Calculated properties

Within AM05, Na3CrSiCO7 (space group P21/m) is found to have a total magnetic moment per atom of 0.23 μB/atom.